Calculated properties

With rev-vdW-DF2, we obtain for TiHfNbC3 (No. 107) a calculated band gap of 0.00 eV.